First-principles data

## Au6 Fe1 Pd5 in Immm
r2SCAN results
mean Bader effective charge Q$_B$ of Fe: 0.96 e
mean Bader effective charge Q$_B$ of Pd: 0.01 e
mean Bader effective charge Q$_B$ of Au: -0.16 e

## Au5 Ga4 Pd1 in C2/m
r2SCAN results
mean Bader effective charge Q$_B$ of Pd: -0.60 e
mean Bader effective charge Q$_B$ of Au: -0.44 e
mean Bader effective charge Q$_B$ of Ga: 0.70 e

## Ag5 Au3 Ba2 in Ibam
r2SCAN results
mean Bader effective charge Q$_B$ of Ba: 1.38 e
mean Bader effective charge Q$_B$ of Ag: -0.14 e
mean Bader effective charge Q$_B$ of Au: -0.69 e

## Co2 Ir1 Ni1 Se8 in P2/m
r2SCAN results
mean Bader effective charge Q$_B$ of Ni: 0.59 e
mean Bader effective charge Q$_B$ of Co: 0.58 e
mean Bader effective charge Q$_B$ of Ir: 0.23 e
mean Bader effective charge Q$_B$ of Se: -0.25 e

## Tl2TcClF5 in I4mm
r2SCAN results
mean Bader effective charge Q$_B$ of Tl: 0.89 e
mean Bader effective charge Q$_B$ of Tc: 2.27 e
mean Bader effective charge Q$_B$ of Cl: -0.56 e
mean Bader effective charge Q$_B$ of F: -0.70 e

## Y3Fe8Co in R-3m
r2SCAN results
mean Bader effective charge Q$_B$ of Y: 1.51 e
mean Bader effective charge Q$_B$ of Fe: -0.45 e
mean Bader effective charge Q$_B$ of Co: -0.92 e

## Au3 Ca1 Ge2 in C2/m
r2SCAN results
mean Bader effective charge Q$_B$ of Ca: 1.44 e
mean Bader effective charge Q$_B$ of Au: -0.57 e
mean Bader effective charge Q$_B$ of Ge: 0.14 e

## I5 Sb1 Sr4 in C2/m
r2SCAN+rVV10 results
mean Bader effective charge Q$_B$ of Sr: 1.50 e
mean Bader effective charge Q$_B$ of Sb: -1.99 e
mean Bader effective charge Q$_B$ of I: -0.80 e

## Hf1 Pt1 Zr2 in Imm2
r2SCAN results
mean Bader effective charge Q$_B$ of Hf: 0.49 e
mean Bader effective charge Q$_B$ of Zr: 0.90 e
mean Bader effective charge Q$_B$ of Pt: -2.28 e

## CuAu-ordered GaAlAs$_2$ in P-4m2
r2SCAN results
mean Bader effective charge Q$_B$ of Ga: 0.78 e
mean Bader effective charge Q$_B$ of Al: 2.08 e
mean Bader effective charge Q$_B$ of As: -1.43 e

## Cr2 Ir9 Mn1 in P-1
r2SCAN results
mean Bader effective charge Q$_B$ of Cr: 1.01 e
mean Bader effective charge Q$_B$ of Mn: 0.89 e
mean Bader effective charge Q$_B$ of Ir: -0.32 e

## C$_8$H$_8$AgF$_3$N$_4$O$_3$S in P-1
r2SCAN+rVV10 results
mean Bader effective charge Q$_B$ of F: -0.68 e

## Au2 Bi1 Sb1 in R-3m
r2SCAN+rVV10 results
mean Bader effective charge Q$_B$ of Au: -0.60 e
mean Bader effective charge Q$_B$ of Bi: 0.64 e
mean Bader effective charge Q$_B$ of Sb: 0.56 e

## Mo2 Nb1 Ta1 W4 in P-4m2
r2SCAN results
mean Bader effective charge Q$_B$ of Ta: 0.75 e
mean Bader effective charge Q$_B$ of Nb: 0.77 e
mean Bader effective charge Q$_B$ of W: -0.33 e
mean Bader effective charge Q$_B$ of Mo: -0.09 e

## As1 Rh1 Zr1 in Pnma
r2SCAN results
mean Bader effective charge Q$_B$ of Zr: 1.62 e
mean Bader effective charge Q$_B$ of Rh: -0.70 e
mean Bader effective charge Q$_B$ of As: -0.93 e

## Ir1 Mn1 Pt14 in Amm2
r2SCAN results
mean Bader effective charge Q$_B$ of Mn: 1.12 e
mean Bader effective charge Q$_B$ of Ir: -0.01 e
mean Bader effective charge Q$_B$ of Pt: -0.08 e

## Ag1 Mo1 O6 Te1 in P-31c
r2SCAN results
mean Bader effective charge Q$_B$ of Ag: 0.83 e
mean Bader effective charge Q$_B$ of Mo: 2.62 e
mean Bader effective charge Q$_B$ of Te: 3.28 e
mean Bader effective charge Q$_B$ of O: -1.12 e

## Sn4BiSb2 in R-3m
r2SCAN+rVV10 results
mean Bader effective charge Q$_B$ of Sn: 0.28 e
mean Bader effective charge Q$_B$ of Bi: -0.31 e
mean Bader effective charge Q$_B$ of Sb: -0.41 e

## Ga4 Re1 in Im-3m
r2SCAN results
mean Bader effective charge Q$_B$ of Re: -0.69 e
mean Bader effective charge Q$_B$ of Ga: 0.17 e

## Cs1 Rb1 Se3 Sn1 in C2/m
r2SCAN+rVV10 results
mean Bader effective charge Q$_B$ of Cs: 0.81 e
mean Bader effective charge Q$_B$ of Rb: 0.82 e
mean Bader effective charge Q$_B$ of Sn: 1.26 e
mean Bader effective charge Q$_B$ of Se: -0.96 e

## lepidocrocite (iron oxyhydroxide) in Cmcm
r2SCAN+U results
mean Bader effective charge Q$_B$ of Fe: 1.93 e
mean Bader effective charge Q$_B$ of O: -1.29 e
mean Bader effective charge Q$_B$ of H: 0.64 e

## YB2C in Pbam
r2SCAN results
mean Bader effective charge Q$_B$ of Y: 1.76 e
mean Bader effective charge Q$_B$ of B: 0.38 e
mean Bader effective charge Q$_B$ of C: -2.52 e

## LaAu2GaAl in P4/nmm
r2SCAN results
mean Bader effective charge Q$_B$ of La: 1.63 e
mean Bader effective charge Q$_B$ of Au: -1.77 e
mean Bader effective charge Q$_B$ of Ga: 0.27 e
mean Bader effective charge Q$_B$ of Al: 1.65 e

## Co1 Ni3 P4 Y2 in P-4m2
r2SCAN results
mean Bader effective charge Q$_B$ of Y: 1.76 e
mean Bader effective charge Q$_B$ of Co: 0.05 e
mean Bader effective charge Q$_B$ of Ni: -0.15 e
mean Bader effective charge Q$_B$ of P: -0.78 e

## Al1 Ni2 in C2/m
r2SCAN results
mean Bader effective charge Q$_B$ of Ni: -0.98 e
mean Bader effective charge Q$_B$ of Al: 1.96 e

## Ba3CuAu3 in Imm2
r2SCAN results
mean Bader effective charge Q$_B$ of Ba: 1.23 e
mean Bader effective charge Q$_B$ of Cu: -0.33 e
mean Bader effective charge Q$_B$ of Au: -1.12 e

## Ba7AgSb2O2 in I4/mmm
r2SCAN+rVV10 results
mean Bader effective charge Q$_B$ of Ba: 1.24 e
mean Bader effective charge Q$_B$ of Ag: -1.85 e
mean Bader effective charge Q$_B$ of Sb: -1.91 e
mean Bader effective charge Q$_B$ of O: -1.49 e

## Mn12N5 in P-31m
r2SCAN results
mean Bader effective charge Q$_B$ of Mn: 0.68 e
mean Bader effective charge Q$_B$ of N: -1.63 e

## La1 Pd6 Zn1 in P4/mmm
r2SCAN results
mean Bader effective charge Q$_B$ of La: 1.48 e
mean Bader effective charge Q$_B$ of Pd: -0.34 e
mean Bader effective charge Q$_B$ of Zn: 0.55 e

## MgCoFe2Ti3(PO4)6 in P1
r2SCAN+U results
mean Bader effective charge Q$_B$ of Mg: 1.80 e
mean Bader effective charge Q$_B$ of Co: 1.51 e
mean Bader effective charge Q$_B$ of Fe: 1.53 e
mean Bader effective charge Q$_B$ of Ti: 2.27 e
mean Bader effective charge Q$_B$ of P: 3.90 e
mean Bader effective charge Q$_B$ of O: -1.52 e

## Ca2 Mo1 Na3 O6 in C2/m
r2SCAN+U results
mean Bader effective charge Q$_B$ of Na: 0.87 e
mean Bader effective charge Q$_B$ of Ca: 1.53 e
mean Bader effective charge Q$_B$ of Mo: 2.59 e
mean Bader effective charge Q$_B$ of O: -1.37 e

## Pt5InTe in P4/mmm
r2SCAN results
mean Bader effective charge Q$_B$ of Pt: -0.36 e
mean Bader effective charge Q$_B$ of In: 1.18 e
mean Bader effective charge Q$_B$ of Te: 0.64 e